Computed values

Mo (space group Im-3m), Cl-F pair (Cl on Mo's site and F off-centre on a vacant Mo site), 108-site supercell by PBEsol on rescaled r²SCAN geometries (remark: the same calculation in r2SCAN missed its lab check on indium's pairs in Cu and Ag; may include binding to the vacancy beside F; the two sharing one site, which wasn't tried, may be lower; the interaction reaches far, so further shells and periodic images may matter) → binding energy of the lowest-energy configuration found (positive = attractive) 1.551 eV
Cu (copper) (space group Fm-3m), substitutional Mn-Cl pair (both on Cu sites), 108-site supercell, 4.44 Å apart, on lattice sites 4.37 Å apart, sharing 2 host neighbours by DFT (r2SCAN) (remark: this method missed its lab check on indium's pairs in Cu and Ag) → E_bind (> 0 attractive, < 0 repulsive) 0.012 eV
Ru (ruthenium) (space group P6₃/mmc), pair of substitutional titanium (replacing ruthenium) and interstitial nitrogen atoms, 96-site supercell, 4.29 Å apart, sharing 1 host neighbour, N beside 6 Ru by DFT (r2SCAN) (remark: not checked against measurements; may not be converged with the k-mesh) → E_bind (> 0 attractive, < 0 repulsive) -0.010 eV